DFT results

Compound, Space group, Case, Functional, Remark, Result
amorphous Ga-Zn oxide (Ga:Zn = 1:5), -, "Zn atom (neighbours O at 1.87, 1.91, 2.07, 2.15 and 2.46 Å; nearest metal Ga at 2.72 Å; 2.26 Å from the defect) at interstitial H (charge +1; as a hydroxyl; nearest metals Zn at 2.3 Å, Zn at 2.3 Å, Zn at 2.5 Å, Zn at 2.6 Å and Zn at 2.6 Å)", r2SCAN, such values missed their lab check; a learned potential made the glass, C_Q (e²qQ/h) of ⁶⁷Zn -29.8 MHz; electric-field-gradient (EFG) asymmetry η 0.58
α-cristobalite SiO2(101) with a single-silanol surface concentration of 4.9 × 10¹⁴ cm⁻², -, "reaction O-AlMe(OiPr)* + N2O → O-Al(OMe)(OiPr)* + N2 (oxidant's insertion; following O-H* + AlMe2(OiPr) → O-AlMe(OiPr)* + CH4; the grafted Al is bonded to one O and one OH of the surface), simulation box cross-sectional area: 1.63 nm2", transition-state theory on r2SCAN+rVV10, not checked against measurements, log10 of the rate constant (s⁻¹) for reaction from the adsorbed state at 300 °C -2.7; log10 of the rate constant (s⁻¹) for reaction from the adsorbed state at 400 °C -0.5
amorphous In-Ga-Zn-O (In:Ga:Zn = 2:1:2), -, "In atom (bonded to 6 O at 2.08 to 2.43 Å), undefected host, quenched structure no. 7", LAK on r2SCAN geometries, "such values missed their lab check, which had only other elements; a learned potential made the glass", nuclear quadrupole interaction constant C_Q(¹¹⁵In) -226 MHz
rutile SnO2, P42/mnm, "Os on Sn's site, charge +1, spin 3/2, about D2h symmetry", PBEsol on HSE06 geometries, -, total spin population on the O atoms 1.04 electrons; total spin population on the Os atoms 1.88 electrons; total spin population on the Sn atoms 0.09 electrons